Simulation summary

Task: estimate the r2SCAN+rVV10 result for amorphous Ta50Zr30La20 oxide (remark: a learned potential made the glass).
Answer: Cahill-Pohl minimum thermal conductivity at 300 K 0.83 W/mK, high-T Cahill-Watson-Pohl minimum thermal conductivity 0.91 W/mK, longitudinal wave velocity 4.51 km s⁻¹ and transverse sound speed c_T 2.38 km s⁻¹

Task: estimate the r²SCAN result for amorphous Si70La30 oxide (remark: a learned potential made the glass).
Answer: static relative permittivity 9.552